According to r²SCAN, CaAu8Zn2 (C2/m) has a heat of formation of -0.30 eV/atom. At the r²SCAN level, Ba$_{3}$InTc$_{2}$O$_{9}$ (P6$_{3}$/mmc) shows a heat of formation of -2.38 eV/atom. According to r²SCAN, Cr$_{4}$RuRh (F$\bar{4}$3m) has a heat of formation of 0.17 eV/atom. At the r2SCAN+U level, BaLaCuCoO$_{5}$ (P4mm) shows a heat of formation of -2.29 eV/atom. At the r²SCAN level, La$_{13}$Sc$_{3}$ (Amm2) shows a heat of formation of 0.05 eV/atom. According to r²SCAN, Zr$_{3}$Rh$_{2}$IrGa$_{3}$ (P$\bar{6}$2m) has a heat of formation of -0.89 eV/atom. According to r2SCAN+U+rVV10, MnAu$_{2}$F$_{8}$ (P$\bar{1}$) has a heat of formation of -1.63 eV/atom. At the r²SCAN level, NbVMo$_{3}$ (Cmcm) shows a heat of formation of -0.10 eV/atom.